{"formula": "Al₂GaSr₂Ge", "sg": "No. 25", "case": "lead-on-gallium substitution, 1 in 4", "xc": "RPBE", "density of states within about 0.4 eV of the Fermi level [states/eV per atom]": 0.370}
{"formula": "Na4SSe", "sg": "P4/mmm", "case": "(101) surface, 3.8 Å film", "xc": "PBEsol", "ionization energy [eV]": 4.0}
{"formula": "cassiterite (SnO₂)", "case": "neutral interstitial hydrogen, 24-atom cell, Sn-rich", "xc": "PET-OMat-S (machine-learned potential)", "formation energy [eV]": 0.2}
{"formula": "(001)-oriented beta-FeB surface", "case": "4.0 Å film", "experiment": "FeB (Pnma): work function 3.6 eV", "xc": "PBE", "work function [eV]": 4.8}
{"formula": "ordered PbS₀.₈Se₀.₂", "sg": "No. 139", "xc": "PET-OMAD-S (machine-learned potential)", "remark": "without LO-TO splitting", "highest zone-center phonon frequency [cm-1]": 201}
{"formula": "(112̄0)-oriented Zn₂Cd₃S₃Se₂ surface", "sg": "No. 160", "case": "8.1 Å film", "xc": "PBEsol", "electron affinity [eV]": 4.2}
{"formula": "ordered Ga₀.₅Al₁.₅O₃", "sg": "No. 146", "case": "tin-on-aluminum substitution (site 2 of 3), 16.7% Sn", "xc": "HSE06", "remark": "doubtful", "net spin moment of the cell [μB]": 0.992}
{"formula": "H2FeO2", "sg": "P-3m1", "case": "sheet, 2 layers", "xc": "rev-vdW-DF2", "cleavage energy [J/m2]": 0.5}
{"formula": "Co8GeSi7", "sg": "R3", "xc": "PBE", "lattice constant a [Å]": 6.293, "lattice constant c [Å]": 15.48}
{"formula": "Ba₂LiNaH₆", "sg": "No. 139", "xc": "r2SCAN+D3(BJ)", "computed band gap [eV]": 2.6}
{"formula": "(112̄0)-oriented AlIn₂Sb₂As surface", "sg": "No. 156", "case": "11.1 Å film", "xc": "PBEsol", "surface energy [J/m2]": 0.5}
{"formula": "In2AlP3", "sg": "Cc", "case": "(010) surface, 10.5 Å film", "xc": "PBEsol", "ionization energy [eV]": 5.3}